Relaxed structures from a DFT study of C2H5 adsorbed on Ru(0001) precovered with 4.9 C2H5 per nm²

They can include metastable forms and reference structures, such as a clean host or a free molecule. Learned potentials proposed many of the starting structures, and made any amorphous part.

A slab (C10H25Ru64), relaxed in rev-vdW-DF2 with the first 32 atoms held:
99
Lattice="10.8425 0 0 -5.4212 9.3898 0 0 0 22.5" pbc="T T F"
Ru 0 1.565 6
Ru 2.711 1.565 6
Ru 5.421 1.565 6
Ru 8.132 1.565 6
Ru -1.355 3.912 6
Ru 1.355 3.912 6
Ru 4.066 3.912 6
Ru 6.777 3.912 6
Ru -2.711 6.26 6
Ru 0 6.26 6
Ru 2.711 6.26 6
Ru 5.421 6.26 6
Ru -4.066 8.607 6
Ru -1.355 8.607 6
Ru 1.355 8.607 6
Ru 4.066 8.607 6
Ru 1.355 0.783 8.138
Ru 4.066 0.783 8.138
Ru 6.777 0.783 8.138
Ru 9.487 0.783 8.138
Ru 0 3.13 8.138
Ru 2.711 3.13 8.138
Ru 5.421 3.13 8.138
Ru 8.132 3.13 8.138
Ru -1.355 5.477 8.138
Ru 1.355 5.477 8.138
Ru 4.066 5.477 8.138
Ru 6.777 5.477 8.138
Ru -2.711 7.825 8.138
Ru 0 7.825 8.138
Ru 2.711 7.825 8.138
Ru 5.421 7.825 8.138
Ru -2.706 6.274 10.246
Ru 2.725 1.546 10.26
Ru 5.423 1.548 10.266
Ru 0.02 1.56 10.277
Ru 8.132 1.581 10.253
Ru -1.341 3.912 10.275
Ru 1.36 3.909 10.263
Ru 4.061 3.927 10.257
Ru 6.79 3.924 10.27
Ru 0.016 6.247 10.278
Ru 2.715 6.249 10.279
Ru 5.417 6.261 10.279
Ru -4.045 8.608 10.261
Ru -1.364 8.609 10.264
Ru 1.356 8.614 10.264
Ru 4.075 8.611 10.275
Ru 6.791 0.81 12.333
Ru 9.483 0.813 12.306
Ru 2.708 3.131 12.324
Ru 5.399 3.131 12.307
Ru 0.015 3.151 12.324
Ru -1.369 5.47 12.344
Ru 4.084 5.502 12.322
Ru 6.77 5.508 12.347
Ru 0.007 7.825 12.325
Ru 2.728 7.794 12.336
Ru 5.416 7.803 12.312
Ru 1.323 0.774 12.39
Ru 4.061 0.864 12.372
Ru 8.132 3.066 12.351
Ru 1.358 5.56 12.377
Ru -2.713 7.779 12.389
C 8.004 1.835 14.139
C 4.14 2.207 14.08
C -2.687 6.364 14.054
C 1.347 6.913 14.089
H 7.137 1.064 14.227
H 3.224 2.886 14.245
H 4.993 3.005 14.161
H -1.786 5.61 14.171
H 7.249 5.641 14.2
H 0.456 7.642 14.23
H 8.902 1.179 14.343
H 2.246 7.621 14.254
C 0.831 0.788 14.494
H -0.105 2.803 14.555
H -0.012 0.095 14.683
H 1.712 0.305 14.94
C 0.566 2.136 15.159
H 1.488 2.709 15.326
H 6.904 3.312 15.322
H 0.458 5.355 15.344
H 5.222 0.828 15.38
C 4.302 1.429 15.398
C 7.829 2.72 15.387
H 2.233 5.41 15.398
C 1.326 6.03 15.352
C -2.647 7.099 15.405
H 8.667 3.426 15.478
H -3.554 7.705 15.536
H -1.776 7.768 15.457
H 3.461 0.744 15.557
H 0.055 2.03 16.136
H -2.588 6.387 16.249
H 4.353 2.112 16.266
H 7.791 2.116 16.312
H 1.279 6.645 16.269
